{"compound": "Cl in place of one Si atom 0.6 Å below the Si-terminated hexagonal MoSi2(10-11) surface", "system": "Cl relaxes off the site", "method": "RPBE on rescaled rev-vdW-DF2 geometries", "remark": "the same calculation in rev-vdW-DF2 missed its lab check on pure metals", "formation energy of substitutional Cl on the Si site relative to HCl(g) − 1/2 H2(g) and Si(s) [eV]": 0.26, "segregation energy ΔE_seg referenced to a like site 4.5 Å beneath the surface (negative values favour this site) [eV]": -4.55}